According to r²SCAN, Pd$_6$Pt$_2$Al in #136 has an avg. Bader vol. (Pd) of 15.1 Å3, an avg. Bader vol. (Pt) of 18.3 Å3 and an avg. Bader vol. (Al) of 5.7 Å3.
According to r2SCAN+rVV10, Rb4NaNp3Se8 in R-3m has a mean atomic volume of 31.1 Å3/atom.
At the r²SCAN level, Co3Pt in I4/mmm shows an absorptive part of the interband relative permittivity at 3 eV of 16 and an absorptive part of the interband relative permittivity at 5 eV of 6.4.
At the r²SCAN level, YPd$_2$ZnGa$_2$ in #164 shows an E$_f$ of -0.71 eV per atom.